First-principles data

According to r²SCAN, Ga7P4As2Sb (No. 160) (remark: doubtful: the gap is so narrow that the bands may be inverted) has a m_h* (harmonic average over directions) of 0.197 m_e.
According to GGA-PBEsol, Ag2AcScSe4 (No. 10) (remark: doubtful) has a m_h* (harmonic average over directions) of 0.279 m_e.
According to GGA-PBEsol, Cs2Na2HfTe4 (No. 21) has a m_h* (harmonic average over directions) of 0.855 m_e.
According to r²SCAN, Sr2GaBiO6 (No. 12) (remark: doubtful) has a m_h* (harmonic average over directions) of 1.707 m_e.